DFT results

r²SCAN+rVV10//rev-vdW-DF2 predicts that the reaction Mo(C6H6)(CO)3(g) → Mo(s) + C6H6(g) + 3 CO(g) (remark: this method missed its lab check, putting depositions too far uphill) has an electronic reaction energy of 2.46 eV, a reaction free energy with each gas at 1 bar (200 °C) of 0.21 eV, a reaction free energy with each gas at 1 bar (300 °C) of -0.23 eV and a reaction free energy with each gas at 1 bar (400 °C) of -0.65 eV. RPBE//rev-vdW-DF2 predicts that the reaction Ir(MeCp)(chd)(g) + 9/2 H2(g) → Ir(s) + 6 C2H4(g) (chd: 1,3-cyclohexadiene) (remark: this method missed its lab check, putting depositions too far uphill) has an electronic reaction energy of -0.47 eV, a reaction free energy with each gas at 1 bar (200 °C) of -1.32 eV, a reaction free energy with each gas at 1 bar (300 °C) of -1.60 eV and a reaction free energy with each gas at 1 bar (400 °C) of -1.86 eV. rev-vdW-DF2 gives the reaction 3 MoI4(g) + 7 SiHCl3(g) + H2(g) → Mo3Si(s) + 6 SiCl2I2(g) + 9 HCl(g) (remark: this method missed its lab check, putting depositions too far uphill) an electronic reaction energy of 1.12 eV, a reaction free energy with each gas at 1 bar (200 °C) of -1.17 eV, a reaction free energy with each gas at 1 bar (300 °C) of -1.63 eV and a reaction free energy with each gas at 1 bar (400 °C) of -2.07 eV. RPBE//rev-vdW-DF2 predicts that the reaction Co(Me-amd)2(g) + Al(C2H5)3(g) → CoAl(s) + 2 CH3CN(g) + 4 C2H4(g) + 2 HCN(g) + 9/2 H2(g) (Me-amd: N,N'-dimethylacetamidinate) (remark: this method missed its lab check, putting depositions too far uphill) has an electronic reaction energy of 4.76 eV, a reaction free energy with each gas at 1 bar (200 °C) of -3.35 eV, a reaction free energy with each gas at 1 bar (300 °C) of -4.74 eV and a reaction free energy with each gas at 1 bar (400 °C) of -6.14 eV. r²SCAN+rVV10//rev-vdW-DF2 gives the reaction of gaseous IrF6 with 4 Al(CH3)3(g) to give solid IrAl, 3 Al(CH3)F2(g) and 9 CH3(g) (remark: this method missed its lab check, putting depositions too far uphill) an electronic reaction energy of -1.62 eV, a reaction free energy with each gas at 1 bar (200 °C) of -7.04 eV, a reaction free energy with each gas at 1 bar (300 °C) of -8.01 eV and a reaction free energy with each gas at 1 bar (400 °C) of -8.96 eV. rev-vdW-DF2 gives the reaction WCl5(g) + 9/2 SiH2Cl2(g) → WSi2(s) + 5/2 SiCl2(g) + 9 HCl(g) (remark: this method missed its lab check, putting depositions too far uphill) an electronic reaction energy of 6.01 eV, a reaction free energy with each gas at 1 bar (200 °C) of 2.03 eV, a reaction free energy with each gas at 1 bar (300 °C) of 1.26 eV and a reaction free energy with each gas at 1 bar (400 °C) of 0.49 eV. RPBE//rev-vdW-DF2 gives the reaction Rh(acac)3(g) + 9 O2(g) → Rh(s) + 9 CO2(g) + 6 CO(g) + 21/2 H2(g) (acac: acetylacetonate) (remark: this method missed its lab check, putting depositions too far uphill) an electronic reaction energy of -27.67 eV, a reaction free energy with each gas at 1 bar (200 °C) of -39.77 eV, a reaction free energy with each gas at 1 bar (300 °C) of -41.83 eV and a reaction free energy with each gas at 1 bar (400 °C) of -43.90 eV. r²SCAN+rVV10//rev-vdW-DF2 gives the reaction Ru(Me-amd)2(CO)2(g) → Ru(s) + 2 CH3NC(CH3)NCH2(g) + 2 CO(g) + H2(g) (Me-amd: N,N'-dimethylacetamidinate) (remark: this method missed its lab check, putting depositions too far uphill) an electronic reaction energy of 5.06 eV, a reaction free energy with each gas at 1 bar (200 °C) of 1.82 eV, a reaction free energy with each gas at 1 bar (300 °C) of 1.24 eV and a reaction free energy with each gas at 1 bar (400 °C) of 0.67 eV.